compound & space group & case & method & remark & result \\
\hline
CaSnF$_{6}$ & Fm-3m & V$_{\mathrm{F}}$ defect & r²SCAN with HSE06 band edges & - & trap level E$_{t}$ − E$_{v}$ (0/+) 5.14 eV; donor ionization energy (0/+) 2.96 eV; acceptor ionization energy (-/0) 6.23 eV; trap depth E$_{c}$ − E$_{t}$ (-/0) 1.86 eV \\
N-wollastonite (YSiO$_{2}$N) & C2/c & Zr$_{\mathrm{Y}}$ defect, Wyckoff position 4e at (0, 0.01, 0.25) & r²SCAN with HSE06 band edges & By its imaginary polar vibration the perfect crystal would distort at 0 K, and these numbers are for the undistorted form & trap level E$_{t}$ − E$_{v}$ (0/+) 4.73 eV; donor ionization energy (0/+) 1.04 eV \\
bixbyite In$_{2}$O$_{3}$ & Ia-3 & Zn$_{\mathrm{In}}$-N$_{\mathrm{O}}$ & hybrid DFT (HSE06) & - & trap level E$_{t}$ − E$_{v}$ (3+/4+) 0.90 eV; trap depth E$_{c}$ − E$_{t}$ (3+/4+) 1.70 eV; trap level E$_{t}$ − E$_{v}$ (2+/3+) 1.26 eV; trap depth E$_{c}$ − E$_{t}$ (2+/3+) 1.35 eV; trap level E$_{t}$ − E$_{v}$ (+/2+) 2.00 eV; trap depth E$_{c}$ − E$_{t}$ (+/2+) 0.60 eV \\
SrCuScSe$_{2}$S & Cmcm & V$_{\mathrm{Se}}$ defect & DD-RSH-CAM & further charges may be stable & trap level E$_{t}$ − E$_{v}$ (+/2+) 1.14 eV; trap depth E$_{c}$ − E$_{t}$ (+/2+) 0.87 eV; trap level E$_{t}$ − E$_{v}$ (0/+) 1.41 eV; donor ionization energy (0/+) 0.60 eV \\